Computed values

YCu3Te3 (Pnnm) | r2SCAN | electron mass (along c) 0.43 m_e | electron mass (along b) 0.56 m_e | electron mass (along a) 0.64 m_e
Ag$_5$HgSbO$_6$ (P$\bar{3}$1c) | r2SCAN | mean Bader charge (Ag) 0.55 e | mean Bader charge (Hg) 1.09 e | mean Bader charge (Sb) 3.00 e | mean Bader charge (O) -1.14 e